We ran TM on a neutral indium vacancy (next to 1 P and 3 Sb) in InGaPSb (space group Cm, #8) (pure-element reservoirs, 36-atom supercell) (remark: doubtful: it includes the strain energy of another functional's geometry) and found that its formation enthalpy is 1.83 eV. When a neutral selenium vacancy (site 1 of 7) in V2Pt2SSe7 (space group Pm, #6) (pure-element reservoirs, 24-atom supercell) is calculated with r²SCAN+D3(BJ), the formation enthalpy is 1.70 eV. We ran HISS on the (110) surface of Mg2SSe (space group I-42d) (8.2 Å film) and found that its CBM depth below vacuum is 2.87 eV. When copper(I) tetracyanoborate (CuBC4N4) (space group P-43m, #215) is calculated with evGW0@PBEsol, the absorption edge at α = 10 μm⁻¹ is 5.795 eV, the optical reflectance for 589 nm light is 6.877 %, the refractive index at a wavelength of 589 nm is 1.711, the optical constant k at λ = 589 nm is 0.000, the refractive index at a wavelength of 193 nm is 2.339 and the optical constant k at λ = 193 nm is 1.136. When CaCoF4 (101) (space group I4_1/a, #88) (slab thickness = 9.4 Å) is calculated with PBEsol+U (remark: doubtful: it includes the strain energy of another functional's geometry), the γ_surf is 0.72 J/m². We ran HSE on BaGaF5 (space group C2/c) and found that its computed VBM–CBM gap is 8.24 eV. We ran GGA-PBEsol on a neutral gallium self-interstitial in NbGaF6 (space group P312, #149) (periodic cell with 24 atoms) and found that its maximum host-atom displacement is 0.734 Å. When Pd substituting for Ag in AgCuAl3 (space group P-3m1) (1 in 8) is calculated with r²SCAN+SOC (remark: doubtful: it includes the strain energy of another functional's geometry), the substitutional energy is -2.35 eV. When Fe3Co4PdB8 (space group P1) is calculated with GGA-PBEsol, the magnetic moment per atom is 0.11 μB/atom. We ran GGA-PBEsol on a neutral nickel vacancy (next to 6 Cu, 2 Ga and 4 Ni) in Ni3Cu2Ga (space group Cmmm, #65) (pure-element reservoirs, 36-atom supercell) and found that its formation enthalpy is 1.35 eV. When platinum-site nickel in B20 PtAl (space group P2_13, #198) (substituted fraction x = 1/32) is calculated with r²SCAN (remark: doubtful), the density of states N(E) averaged over approximately E_F ± 0.4 eV is 0.192 states/eV per atom. When Cs2AgAuF6 (space group I4/mmm) is calculated with OFR2 (remark: doubtful: it includes the strain energy of another functional's geometry), the ΔE_f is -1.81 eV per atom. We ran BEEF-vdW on a neutral tin vacancy (site 4 of 8) in Au3Cu4InSn8 (space group P3m1, #156) (periodic cell with 48 atoms) and found that its density of states N(E) averaged over approximately E_F ± 0.4 eV is 0.414 states/eV per atom. We ran HISS on Ca4YSe5 (001) (space group I4/mmm, #139) (slab thickness = 14.6 Å) and found that its density of states N(E) averaged over approximately E_F ± 0.2 eV is 0.139 states/eV per atom. When SrSnS2 (010) (space group P2_1/m, #11) (slab thickness = 6.2 Å) is calculated with PBEsol+D3(BJ), the computed VBM–CBM gap is 0.58 eV. We ran r²SCAN+SOC on Hf3Te (110) (space group I-4, #82) (slab thickness = 7.9 Å) and found that its computed VBM–CBM gap is 0.00 eV.